Simulation summary

With HSE06, we obtain for Li_{Ga} in wurtzite gallium(III) nitride (P6₃mc, #186) (charge 0, spin 1, about Cs symmetry, nucleus: Ga with 4 N at 1.91 to 1.96 Å, 3.84 Å from the atom with the most spin, mean of 2 alike) a ⁶⁹Ga quadrupole coupling constant of -13.0 MHz, an asymmetry parameter of the electric-field-gradient (EFG) tensor of 0.03, a spin-up minus spin-down electron count in the atom's Voronoi cell of 0.000 electrons, a l = 0 projected spin population in the atom's PAW sphere of -0.001 electrons, a PAW-sphere p spin population of the atom of 0.001 electrons and a d contribution to the site's PAW-sphere spin magnetisation of 0.001 electrons.